Simulation summary

orthorhombic calcium silver vanadium oxide CaAgVO$_{4}$ [#62], hole transport | r²SCAN + spin-orbit coupling | S at carrier concentration 1e+18 cm⁻³ and T = 900 K: 815 μV/K | S at carrier concentration 1e+19 cm⁻³ and T = 900 K: 616 μV/K | S at carrier concentration 1e+20 cm⁻³ and T = 900 K: 418 μV/K | S at carrier concentration 1e+21 cm⁻³ and T = 900 K: 220 μV/K
monoclinic Cs$_{2}$UO$_{2}$Se$_{2}$ [#12], at 300 kelvin | r²SCAN+rVV10 | median speed of heat-carrying phonons along the highest-κ direction: 1.1 km/s | median relaxation time τ of the heat carriers in the direction of maximum thermal conductivity: 7.4 ps
trigonal potassium hexafluorogermanate [#164] | r2SCAN meta-GGA | c$_{v}$ at 298 K: 0.711 J g⁻¹ K⁻¹
monoclinic Nb$_{2}$Si$_{2}$O$_{8}$(SO$_{4}$) [#9] | r2SCAN meta-GGA | max. EO coefficient r$_{ij}$: 1.91 pm/V | largest product of the cubed refractive index and the Pockels coefficient: 10.7 pm/V | max. EO figure of merit n³r/ε$_{r}$ (ε$_{r}$ parallel to the field): 1.15 pm/V
hexagonal lanthanum oxysulfide [#164], at 300 kelvin | r2SCAN meta-GGA | median MFP of heat-carrying phonons: 74 nm | κ-weighted median phonon speed: 2.8 km/s | median lifetime of heat-carrying phonons: 25 ps
β-boron trioxide, hole transport | r²SCAN + spin-orbit coupling | maximum PF/τ at 300 K: 26 ×10¹⁰ W/(m K² s) | maximum PF/τ at 600 K: 48 ×10¹⁰ W/(m K² s) | maximum PF/τ at 900 K: 55 ×10¹⁰ W/(m K² s)
orthorhombic barium dysprosium copper telluride BaDyCuTe$_{3}$ [#63] | r²SCAN+rVV10 | minimum copper–tellurium bond distance d$_{min}$: 2.64 Å | minimum dysprosium–tellurium bond distance d$_{min}$: 3.01 Å | minimum barium–tellurium bond distance d$_{min}$: 3.45 Å
orthorhombic Sb$_{3}$AsS$_{6}$ [#26], electrons in the conduction band | HSE06 + spin-orbit coupling | S at carrier concentration 1e+18 cm⁻³ and T = 900 K: -589 μV/K | S at carrier concentration 1e+19 cm⁻³ and T = 900 K: -392 μV/K | S at carrier concentration 1e+20 cm⁻³ and T = 900 K: -204 μV/K | S at carrier concentration 1e+21 cm⁻³ and T = 900 K: -52 μV/K
triclinic cobalt nickel silicide CoNi$_{7}$Si$_{8}$ [#2], at 300 kelvin | r2SCAN meta-GGA (remark: metallic, and in good metals electrons carry most of the heat; the lattice part leaves out scattering by electrons, so may be too high) | κ$_{L}$: 10 W/(m·K) | isotopically pure κ$_{ph}$: 10 W/(m·K) | phonon thermal conductivity κ$_{ph}$ in grains of size 100 nm: 6.5 W/(m·K) | lattice heat diffusivity: 3.3 mm²/s | C$_{V}$ per unit volume: 3.02 MJ/(m³ K) | anharmonic phonon linewidth as a percentage of phonon frequency (weighted by heat capacity): 0.99
tetragonal titanium beryllide | r2SCAN meta-GGA | root mean square atomic displacement (Ti, ∥ c, 298 K): 0.059 Å | rms displacement of Ti perpendicular to c at 298 K: 0.054 Å | root mean square atomic displacement (Be, ∥ c, 298 K): 0.078 Å | rms displacement of Be perpendicular to c at 298 K: 0.073 Å
orthorhombic potassium tin oxide K$_{2}$SnO$_{2}$ [#19] | r2SCAN meta-GGA | percent expansion of the a axis for 1% volume expansion: 0.33 | Δb/b (%) per 1% ΔV/V: 0.25 | % change in c per 1% change in cell volume: 0.42
hexagonal Ca-Zn-Pb compound CaZnPb [#186] | r²SCAN + spin-orbit coupling (remark: The undoped crystal's own electrons and holes change the coefficient by 10 μV/K or more up to 10²⁰ per cm³ at 300 K, up to 10²⁰ at 600 K and up to 10²¹ at 900 K, and the second set's often at heavier doping and lower temperature too. Those values, of which some even have their sign reversed, hang on the overlap, and on giving electrons and holes the same relaxation time. r2SCAN can close a real gap. HSE06 gives these bands no gap) | carrier concentration n = p in the undoped material at 300 K: 3e+20 cm⁻³ | carrier concentration n = p in the undoped material at 600 K: 3.2e+20 cm⁻³ | carrier concentration n = p in the undoped material at 900 K: 3.7e+20 cm⁻³
monoclinic lithium silver plutonium oxide Li$_{2}$Ag$_{3}$PuO$_{6}$ [#12] | r2SCAN meta-GGA | c$_{v}$ at 298 K: 0.362 J g⁻¹ K⁻¹
monoclinic MgTiSiO$_{5}$ [#9], hole transport | HSE06 + spin-orbit coupling | S at carrier concentration 1e+18 cm⁻³ and T = 600 K: 834 μV/K | S at carrier concentration 1e+19 cm⁻³ and T = 600 K: 635 μV/K | S at carrier concentration 1e+20 cm⁻³ and T = 600 K: 437 μV/K | S at carrier concentration 1e+21 cm⁻³ and T = 600 K: 239 μV/K
monoclinic ordered ZnGe$_{0.5}$Si$_{0.5}$N$_{2}$ [#4] | r2SCAN meta-GGA | mean phonon frequency ⟨ω⟩ for Zn atoms: 189 cm^-1 | mean phonon frequency ⟨ω⟩ for Ge atoms: 288 cm^-1 | mean phonon frequency ⟨ω⟩ for Si atoms: 521 cm^-1 | mean phonon frequency ⟨ω⟩ for N atoms: 618 cm^-1
orthorhombic lanthanum scandium tantalum oxide La$_{2}$ScTaO$_{7}$ [#74] | r2SCAN meta-GGA | root-mean-square displacement of La along one axis at 0 K: 0.036 Å | root-mean-square displacement of Sc along one axis at 0 K: 0.041 Å | root-mean-square displacement of Ta along one axis at 0 K: 0.027 Å | root-mean-square displacement of O along one axis at 0 K: 0.057 Å